Calculated properties

We ran PBEsol ΔSCF on r²SCAN+rVV10 geometries on a surface Ta atom (bonded to 2 H and 10 Ta; level with the adsorbate-free surface's top heavy atom; one of 2 alike) beside reacted AsH3 (split into As (on Ta) and 3 × H (on Ta)) on clean Ta(110) (coverage 0.81 × 10¹⁴ cm⁻²) (remark: its lab check passed, but had no case like this; other products may be lower) and found that its core-level Ta 4f7/2 binding energy (from the Fermi level, calibrated to one measured line) is 21.99 eV and its core-level Ta 4f7/2 binding-energy shift (relative to the substrate's own line) is 0.43 eV.